First-principles data

compound; space group; system; theory; remark; γ_surf [J m-2]
K₂NaAgAl₄S₈; P1̄, no. 2; (010) face; r²SCAN+rVV10; perhaps lowered by a distortion; 0.52
Mg₄Se₃S; P4̄3m, no. 215; (110) face; DFT-r2SCAN; -; 0.57
Ti₂MoC₂N; P3̄m1, no. 164; (011̄2) face; DFT-r2SCAN; -; 1.42
Re₂RhB; Cmcm, no. 63; (130) face; DFT-r2SCAN; -; 2.81